When a free-standing (110) film of 5 cation layers cut from polar orthorhombic (Pmn21) HfO2 (indexed on a 3.4 × 5.1 × 3.8 Å cell, with 4 H2O taken up on each face per 47 Å² cell) is calculated with r2SCAN+rVV10 (remark: not checked against measurements; sensitive to the arrangement of H; the k-mesh can miss a band edge), the VBM depth below the mean vacuum level of the two faces is 5.91 eV, the electron affinity referenced to the mean vacuum level of the two surfaces is 1.48 eV and the computed E_gap (counting any surface states) is 4.43 eV. When an isolated slab of 6 cation layers cleaved from bulk brookite TiO2 parallel to (001) (hkl for a 9.2 × 5.4 × 5.1 Å cell, ε_biax = -2%, bare) is calculated with one-shot HSE06 on r2SCAN+rVV10 orbitals and geometries (remark: this method missed its lab check; the k-mesh can miss a band edge), the depth of the bulk valence band maximum below the average of the two surface vacuum levels is 8.24 eV. When free-standing Al2O3(001) (θ parent phase, C2/m, thickness of 6 cation layers) (hkl for a 11.8 × 2.9 × 5.6 Å cell, ε_biax = -2%, bare) is calculated with one-shot HSE06 on r2SCAN+rVV10 orbitals and geometries (remark: not checked against measurements; the k-mesh can miss a band edge), the VBM depth below the mean vacuum level of the two faces is 8.04 eV, the electron affinity referenced to the mean vacuum level of the two surfaces is 2.69 eV and the computed E_gap (counting any surface states) is 5.35 eV. When a free-standing (111) film of 5 cation layers cut from polar orthorhombic (Pca21) ZrO2 (polar axis c, at +1.5% biaxial strain, bare) is calculated with one-shot HSE06 on r2SCAN+rVV10 orbitals and geometries (remark: this method missed its lab check; the k-mesh can miss a band edge), the bulk-referenced IP on the positive side of the polarization is 7.38 eV and the ionisation energy from the bulk band edge (polarisation's negative face) is 8.55 eV. When a free-standing (110) film of 7 cation layers cut from monoclinic (P21/c) Hf0.5Zr0.5O2 (Hf and Zr in alternate planes, bare) is calculated with one-shot HSE06 on r2SCAN+rVV10 orbitals and geometries (remark: this method missed its lab check; the k-mesh can miss a band edge), the ionisation energy I from bulk E_v at the face with higher E_vac is 7.02 eV and the ionisation energy from the bulk band edge (face with the lower vacuum level) is 6.87 eV. When a freestanding HfO2 membrane with (-111) faces and 6 cation layers, derived from the monoclinic P21/c polymorph (adsorbate-free, 1 Ba substituted for Hf and 1 O removed per 44 Å² cell, Ba at the film center) is calculated with r2SCAN+rVV10 (remark: not checked against measurements; the k-mesh can miss a band edge), the higher of the two faces' vacuum levels minus the valence band edge energy is 6.87 eV, the ionization energy (IE) on the side with the lower vacuum energy is 6.50 eV, the higher-vacuum-level-side electron affinity is 3.03 eV, the E_EA on the low-vacuum-level side of the slab is 2.66 eV and the computed E_gap (counting any surface states) is 3.84 eV. When a freestanding Hf0.5Zr0.5O2 membrane with (001) faces and 6 cation layers, derived from the polar oIII polymorph (Pca2_1) (polar axis c, Hf and Zr in alternate planes, 1×2 cell, with 2 × (OH⁻ added on the positive face and H⁺ added on the negative face), doped with 1 Ge for Hf per 53 Å² cell, dopants in the middle layers) is calculated with one-shot HSE06 on r2SCAN+rVV10 orbitals and geometries (remark: not checked against measurements; sensitive to the arrangement of H; the k-mesh can miss a band edge), the ionization potential of the positively poled surface is 7.69 eV, the ionization energy of the negative polar surface is 6.25 eV, the electron affinity (positive polarization face) is 2.80 eV, the E_vac − E_CBM at the negative polar face is 1.36 eV and the computed E_gap (counting any surface states) is 4.89 eV. We ran r2SCAN+rVV10 on an unsupported 8-cation-layer slab model of the (0001) surface of α-Ga2O3 (corundum, R-3c) (Miller indices referred to a 5.0 × 5.0 × 13.4 Å cell, clean surface) (remark: the same calculation in HSE06 missed its lab check; the k-mesh can miss a band edge) and found that its depth of the bulk valence band maximum below the average of the two surface vacuum levels is 7.21 eV.